Simulation summary

Calculations on gaseous tBu-dad⁺ (doublet, cation of: 1,4-di-tert-butyl-1,4-diazabutadiene) with ωB97X-D3(BJ) (remark: the ion is at best metastable) yield a least positive Hirshfeld charge on one CH group of 0.14 e, a most positive Hirshfeld charge on one CH group of 0.27 e, a lowest Hirshfeld spin population on one CH3 group of 0.00, a highest Hirshfeld spin population on one CH3 group of 0.06, a lowest Hirshfeld spin population on one C atom that bears no H of 0.00 and a highest Hirshfeld spin population on one C atom that bears no H of 0.05.
Calculations on gaseous C6H6⁺ (doublet, cation of: benzene) with ωB97X-D3(BJ) yield a least positive Hirshfeld charge on one CH group of 0.13 e, a most positive Hirshfeld charge on one CH group of 0.23 e, a lowest Hirshfeld spin population on one CH group of 0.06 and a highest Hirshfeld spin population on one CH group of 0.37.
Calculations on gaseous pyridine⁺ (doublet, cation of: pyridine) with ωB97X-D3(BJ) yield a least positive Hirshfeld charge on one CH group of 0.13 e, a most positive Hirshfeld charge on one CH group of 0.25 e, a Hirshfeld charge on the N atom of 0.10 e, a lowest Hirshfeld spin population on one CH group of -0.02, a highest Hirshfeld spin population on one CH group of 0.08 and a Hirshfeld spin population on the N atom of 0.71.
With ωB97X-D3(BJ), we obtain for gaseous cod⁺ (doublet, cation of: 1,5-cyclooctadiene) a least positive Hirshfeld charge on one CH group of 0.14 e, a most positive Hirshfeld charge on one CH group of 0.15 e, a least positive Hirshfeld charge on one CH2 group of 0.10 e, a most positive Hirshfeld charge on one CH2 group of 0.11 e, a lowest Hirshfeld spin population on one CH group of 0.21 and a highest Hirshfeld spin population on one CH group of 0.25.